According to r2SCAN with HSE06 band edges + a polaron self-interaction correction, a Be substitutional on Y (Be_Y) in yttrium aluminum garnet (YAG) (under the most favourable growth conditions for the dopant, Δμ_Be = -4.85 eV and Δμ_Y = -8.32 eV relative to the elemental phases) (remark: not checked against measurements) has a formation energy at the VBM for charge state 0 of 3.63 eV.

At the rev-vdW-DF2//r2SCAN+rVV10 level, the reaction Hf(OCH3)2* + F* + CH3OH(g) → Hf(OCH3)3* + HF(g) at the added Hf atom (originally bonded to 6 F) on HfF4(100) with one added HfF4 unit (1.52 nm² cell) (remark: not checked against measurements) shows a ΔE of ligand uptake of 0.02 eV.

According to PBEsol ΔSCF on r2SCAN+rVV10 geometries, a surface N atom (bonded to H and 3 Ti, and to Zr of the adsorbate; donating an H bond to Cl; 0.1 Å above the adsorbate-free surface's top heavy atom; one of 3 alike) beside intact adsorbed ZrCl4 on TiN(111) slab capped by a complete layer of NH in place of the next N plane (surface coverage 1.08 nm⁻²) (remark: its lab check passed, but had no case like this; an idealized termination) has a binding energy of the N 1s photoemission line (zero at the Fermi level, calibrated using one measured line) of 396.97 eV and a XPS chemical shift of N 1s from the substrate component of -0.47 eV.

At the r2SCAN+rVV10 level, a C atom (bonded to O and Mo; one of 6 alike) of intact adsorbed Mo(CO)6 on bare anatase TiO2(101) (coverage 0.86 per nm²) shows a C-O bond distance of 1.14 angstrom, a C-Mo bond distance of 2.07 angstrom and a vertical distance above the highest heavy atom of the adsorbate-free surface of 4.5 angstrom.

At the ωB97M-V//ωB97X-D3(BJ) level, the gas-phase dissociative electron attachment e⁻ + V(tBu)Cl3 → VCl3 + tBu⁻ (remark: not checked against measurements) shows a 0 K thermochemical threshold energy of 1.70 eV.

According to HSE06 hybrid DFT, interstitial H near the interface of Hf0.5Zr0.5O2/SiO2 on Si(001) (0.7 Å into the amorphous SiO2 from interface 2, the first interface of SiO2 with Hf0.5Zr0.5O2, bonded to 1 O at charge +1, bonded to 1 Hf at charge -1) (remark: one site in one model; one charge is only metastable; the H stays a proton, with its electrons on the stack's own atoms; its depth differs with its charge; this method missed its lab check) has a defect level (0/-1) above EV of silicon of -1.45 eV, an energy from the 0/-1 defect level up to the conduction band minimum of silicon of 2.58 eV, a defect level (0/-1) above EV of a-SiO₂ of 2.08 eV, a (0/-1) charge transition level below the CBM of amorphous SiO₂ of 5.40 eV, a defect level (0/-1) above EV of a-Hf₀.₅Zr₀.₅O₂ of 1.65 eV and a (0/-1) charge transition level below the CBM of amorphous Hf₀.₅Zr₀.₅O₂ of 3.66 eV.

At the r2SCAN-D4//ωB97X-D3(BJ) level, the gas-phase silylation Rh(EtCp)(cod) + SiH4 → Rh(SiH3)(cod) + EtCpH (EtCpH: 1-ethylcyclopentadiene, cod: 1,5-cyclooctadiene) (remark: not checked against measurements; part of the path wasn't followed, so the barrier may be higher; a lower saddle may exist) shows an enthalpy of the singlet transition state for step 2 of 2 relative to the separated reactants at 298 K of 116.9 kJ mol⁻¹.

At the r2SCAN on HSE06 geometries level, H at an interstitial site next to an Y substitutional on Hf (Hᵢ–Y_Hf) in ordered Hf₀.₅Zr₀.₅O₂ [Pc] (polar orthorhombic phase, Hf and Zr in alternate (001) planes, charge -1, spin 1/2, about C1 symmetry, nucleus: O with 1 H at 1.02 Å, 1 Hf at 2.11 Å, 1 Zr at 2.24 Å and 1 Y at 2.38 Å, 3.44 Å from the atom with the most spin) (remark: this charge is never the stable one; in a test radical the isotropic part was over 25% off the all-electron value) shows a ¹⁷O Fermi contact term of -90.7 MHz and an anisotropic ¹⁷O hyperfine coupling constant b (A∥ = a + 2b) of -11.3 MHz.

According to r2SCAN+rVV10 on rescaled r2SCAN geometries, P at an interstitial site (Pᵢ) in titanium monosilicide [Pnma] (a further low-energy site, P surrounded by 4 Ti and 2 Si, offset 1.85 Å from the closest undisplaced Ti position) (remark: not checked against measurements) has a relative energy E_rel with respect to the site most favoured by r2SCAN (P with 4 Ti and 4 Si neighbours, no zero-point correction) of 0.15 eV.

According to r2SCAN meta-GGA, an O atom (bonded to 3 Ga; 3.92 Å from the defect) at interstitial H (charge -1; as H on metal; nearest metals Ga at 1.6 Å, Ga at 1.6 Å, Ga at 2.9 Å, Ga at 3.0 Å and Ga at 3.3 Å) in amorphous Ga-Zn oxide (Ga:Zn = 5:1) (remark: such values missed their lab check; a learned potential made the glass; usually not the lowest form at this charge) has a ¹⁷O quadrupolar coupling constant C_Q of 5.52 MHz and a quadrupolar asymmetry of 0.10.

At the r2SCAN ΔSCF on r2SCAN+rVV10 geometries level, an N atom (in C6H18N3Sn; bonded to 2 C and Sn, and to In of the surface; one of 2 alike) of reacted Sn(NMe2)4 (split into C6H18N3Sn (on In) and C2H6N (on P)) on clean (110) surface of InP (surface coverage 0.68 nm⁻²) (remark: its lab check passed, but had no case like this; other products may be lower) shows a N 1s BE (vs. E_vac of the adsorbate-free surface, one-point calibration to experiment) of 402.97 eV.

According to optB88-vdW on rev-vdW-DF2 geometries, an ordered monolayer of the carboxylic acid C7H6O2 (R-COOH → RCOO* + H*, R = phenyl, H* on a surface anion) on bare (11̄02)-oriented α-Al₂O₃ substrate (2.74 molecules per square nanometre, with 2 in the computational cell) (remark: not checked against measurements) has a reaction energy per molecule relative to the uncoated surface and gas-phase molecules (negative = favorable) of -3.41 eV.

According to PBEsol ΔSCF on r2SCAN+rVV10 geometries, an I atom (bonded to Ti, and to 3 Ir of the surface; one of 2 alike) of intact adsorbed TiI4 on p(2×2)-O/Ir(111) (0.25 ML, fcc hollow) (surface coverage 0.98 nm⁻²) (remark: not checked against measurements; at best metastable, as a reacted form is lower; a bond of the surface opens) has a core-level I 3d5/2 binding-energy shift (relative to I bonded to Ti in gaseous titanium tetraiodide, after adding the adsorbate-free surface's work function) of -0.63 eV.

According to r2SCAN+rVV10, the ligand transfer F* + BBr3 → Br* + BFBr2, which hands Br to a top Zr atom (originally bonded to 5 F and 3 O) on fluorinated (1̄11) surface of monoclinic ZrO₂ with 18.0 F atoms per nm² (1.33 nm² surface cell) (remark: this method missed its lab check on barriers; a higher saddle may lie on the way; includes a rearrangement after desorption; the starting site has a lower form; the surface is metastable, as it has a lower form) has an overall barrier including desorption (largest rise from any state to a later one) of 0.42 eV.

According to r2SCAN molecular dynamics, one impact of a neutral 25 eV Ar atom on bare a-InGaZnO₄ (incidence angle 0° from the normal, aiming point displaced 0.1 Å from the centre of the widest gap between the outermost atoms, closest approach of the incident line 1.13 Å to O 1.8 Å down and 1.83 Å to Zn 2.4 Å down from the top, substrate temperature 0 K, depths taken below the uppermost host atom, with negative values above it) (remark: one trajectory, not a mean; a learned potential made the glass) has an instantaneous separation r between the projectile and its nearest neighbour at 393.3 fs of 3.51 angstrom.

According to RPBE//rev-vdW-DF2, SiH₃Cl_ad on the NiSi(111) facet terminated by both Ni and Si and already bearing CH₂CHCH₂ at a surface density of 1.7 nm⁻² (surface cell area 1.16 nm²) (remark: the same calculation in rev-vdW-DF2 missed its lab check on clean surfaces; it binds differently on the clean surface) has a ΔΔE_ads vs. clean surface (positive = weaker binding) of 0.05 eV.

At the HSE06 hybrid DFT level, Cd on Hf's site in monoclinic HfO2 [P21/c] (charge -1, spin 1/2, about C1 symmetry, nucleus: O with 2 Hf at 1.98 to 2.04 Å and 1 Cd at 2.15 Å, 2.76 Å from the atom with the most spin) (remark: this charge is never the stable one) shows a ¹⁷O Fermi contact term of -11.7 MHz, an anisotropic ¹⁷O hyperfine coupling constant b (A∥ = a + 2b) of -6.93 MHz, a nuclear quadrupole coupling constant of ¹⁷O of -1.59 MHz, a η_EFG of 0.53, a Voronoi spin population of the atom of 0.039 electrons and a s-orbital spin population in the atom's PAW sphere of 0.002 electrons.

According to PBEsol ΔSCF on r2SCAN+rVV10 geometries, a Zr atom (bonded to 4 N, and to As of the surface) of intact adsorbed Zr(NMe2)4 on bare GaAs(110) (coverage 0.74 per nm²) (remark: not checked against measurements; less sure, as electrons probably drifted into a level that the hole pulls down; less sure for a transition metal in a compound) has a ΔBE(Zr 3d5/2) relative to Zr bonded to 4 N in gas-phase Zr(NMe2)4 of 0.61 eV.

At the HSE06 on r2SCAN geometries level, a Zn atom (bonded to 3 O; to 4 O without the defect; 1.66 Å from the defect) at an O vacancy (charge 0; the missing O was bonded to 4 Zn; nearest metals Zn at 1.6 Å, Zn at 1.7 Å, Zn at 1.8 Å, Zn at 1.8 Å and Ga at 3.5 Å) in amorphous phase of In-Ga-Zn-O with 1:1:4 cation stoichiometry (remark: such values missed their lab check; a learned potential made the glass; the sign means little, as η is near 1) shows a ⁶⁷Zn NMR quadrupolar coupling parameter C_Q of 11.5 MHz.

According to ωB97X-D3(BJ), the gas-phase silylation TS for NiCl₂ + SiHCl₃ → Ni(SiCl₃)Cl + HCl (on the triplet potential energy surface) has an imaginary frequency ν‡ (absolute value) of 561 cm^-1, a length of the additional Ni-H bond between the two reactants of 1.81 angstrom, a Ni-H MBO (additional reactant–reactant bond) of 0.18, a length of the additional Ni-Cl bond between the two reactants of 2.48 angstrom, a Ni-Cl MBO (additional reactant–reactant bond) of 0.36 and a Hirshfeld partial charge summed over the first reactant's atoms of -0.14 e.

According to HSE06-D3(BJ)//r2SCAN+rVV10, the etch step (*Ge)Ge(OH)3 + HF(g) → *GeH + GeF(OH)3(g) (HF breaking the last Ge-Ge back bond) on Ge(111), with one H on each top Ge atom (1.25 nm² cell) (remark: r2SCAN+rVV10 missed its lab check on barriers) has an energy barrier from the adsorbed reactants to the transition state of 2.15 eV, an ETS (relative to separated reactants) of 1.58 eV and an E(TS) − E(adsorbed products) of 1.59 eV.

At the harmonic transition-state theory on rev-vdW-DF2 level, H transfer from adsorbed NH₃ to the surface, leaving adsorbed NH₂, on Ru(0001) already bearing 1.9 MeCp ligands per square nanometer (surface cell area 1.59 nm²) (remark: this method missed its lab check on clean surfaces' barriers) shows a log10 of the forward rate constant in s⁻¹ at 200 °C of 3.9, a log10 of the forward rate constant in s⁻¹ at 300 °C of 5.4, a log10 of the forward rate constant in s⁻¹ at 400 °C of 6.5 and a log10 of the site-normalized backward rate constant in s⁻¹ at unit coverages, 300 °C of 1.9.

At the HISS level, F on O's site in amorphous In-Ga-Zn oxide (In:Ga:Zn = 5:1:3) (at an O site originally bonded to Ga at 1.88 Å, In at 2.16 Å, In at 2.18 Å, In at 2.23 Å) (remark: a learned potential made the glass; not checked against measurements; one site in one model) shows a Fermi level, counted upwards from the conduction band minimum, at which the ion takes two electrons and parts into a neutral O vacancy and a distant ion (charge +1) of 0.74 eV.

At the RPBE//r2SCAN+rVV10 level, the ligand transfer F* + CF3COOH → CF3COO* + HF, which hands CF3COO to a top Si atom (originally bonded to 3 O and 1 F) on α-cristobalite SiO2(101) with 4.9 F per nm² (1.63 nm² cell) (remark: not checked against measurements) shows an adsorption energy before reaction (negative if bound) of 0.18 eV, a ΔE (separated reactants → separated products) of 1.00 eV, a reaction energy from the separated reactants to the adsorbed products, before desorption of 1.44 eV and a product desorption energy of -0.44 eV.

At the r2SCAN meta-GGA level, a Ga atom (bonded to 4 O; 3.04 Å from the defect) at an O vacancy with one H 2.8 Å away (charge -1; as H on metal; the missing O was bonded to 2 Ga and 1 Zn; the metals nearest to the vacant site are Ga at 1.5 Å, Zn at 1.9 Å, Ga at 2.1 Å, Zn at 3.3 Å and Ga at 3.4 Å) in amorphous Ga-Zn-O with Ga:Zn = 1:1 (remark: such values missed their lab check; a learned potential made the glass; metals trap two of the electrons) shows a gallium-71 quadrupolar coupling C_Q of 22.7 MHz and a quadrupolar asymmetry of 0.86.

At the LAK ΔSCF on r2SCAN geometries level, an O atom (neighbours In at 2.08 Å (which has 5 O), In at 2.09 Å (5 O), In at 2.24 Å (6 O); 2.63 Å from the defect) at an O vacancy (charge +2; the missing O was bonded to 2 In and 1 Ga; nearest metals Ga at 2.1 Å, In at 2.3 Å, In at 2.4 Å, In at 3.4 Å and In at 3.6 Å) in amorphous In-Ga-O with In:Ga = 2:1 (remark: not checked against measurements; a learned potential made the glass; without the cell's charged background, about 0.2 eV higher per unit of positive charge) shows an O 1s XPS binding energy shift vs. the mean over O atoms in the defect-free film of -0.15 eV.

At the r2SCAN+rVV10 level, a short-circuited capacitor of tetragonal P4mm PbZr₀.₅Ti₀.₅O₃(001) with Rh-terminated RhAl(001) electrodes (16 cation planes thick, ending in (Zr,Ti)O2 below and PbO above, ordered alloy, CsCl-type RhAl strained to fit the film, abrupt single-domain model, polarized toward the top interface, at the interface that the polarization points away from) (remark: not checked against measurements; the electrode is strained by up to 5.2%) shows an areal density of contacts between titanium in the film and rhodium in the electrode of 12.6 per nm², a length of the shortest contact between titanium in the film and rhodium in the electrode of 3.13 angstrom and an average Ti(film)–Rh(electrode) contact distance of 3.14 angstrom.

According to r2SCAN with semicore states, an O atom (bonded to 1 In and 2 Zn at 1.89 to 2.06 Å) in amorphous In-Ga-Zn oxide (In:Ga:Zn = 3:2:1) (defect-free, quenched sample 3) (remark: such values missed their lab check; a learned potential made the glass) has a ¹⁷O quadrupolar coupling constant C_Q of 6.30 MHz.

According to ωB97M-V/SMD//B3LYP-D4 with no outer waters, [Ga(C₂H₃O₂)₃(H₂O)₃] in aqueous solution (octahedral, singlet, ligand bound by 3 carboxyl O; ligand, in any protonation state: acetate) has an intrinsic atomic orbital partial charge on gallium of 1.29 e, a mean intrinsic atomic orbital charge per acetate ligand of -0.55 e, a mean IAO fragment charge per aquo ligand of 0.12 e and an intrinsic atomic orbital (IAO) charge of the most positive hydrogen of 0.432 e.

According to HSE06 hybrid DFT, Mn on Zn's site in ZnTe [F-43m] (remark: this method missed its lab check) has a single stable charge state of the dopant of 0.00 e.

At the LAK on r2SCAN geometries level, a Ga atom (bonded to 4 O; 3.49 Å from the defect) at an O vacancy holding one H (charge -1; as H on metal; the missing O was bonded to 2 Ga and 2 Zn; nearest metals Ga at 1.8 Å, Zn at 2.1 Å, Zn at 2.1 Å, Ga at 2.4 Å and Ga at 3.3 Å) in amorphous Ga-Zn-O with Ga:Zn = 2:1 (remark: such values missed their lab check; a learned potential made the glass; metals trap two of the electrons; includes a lasting rearrangement of the glass) shows a gallium-71 quadrupolar coupling C_Q of -18.4 MHz.

At the rev-vdW-DF2 with HSE06 band edges level, an Er substitutional on Si (Er_Si) in hafnium silicate [I4₁/amd] (atoms exchanged with reservoirs of the pure elements) (remark: not converged with the cell's size; the guest's 4f shell is frozen; not checked against measurements) shows a ΔHf (EF = E_VBM + Eg/2) of 3.08 eV and a stable charge state q at midgap EF of -1 e.